## tetragonal TiTaCo2 (space group P4/mmm)
PBE results
average DOS within approximately ±0.2 eV of the Fermi level: 0.869 states/eV per atom
Fermi velocity averaged over the Fermi surface: 2.670 10⁵ m/s
modulus of rigidity (Hill average): 71.79 GPa
Hill Young's modulus EH: 192.8 GPa
second-order elastic constant C11: 312.6 GPa
second-order elastic constant C12: 146.2 GPa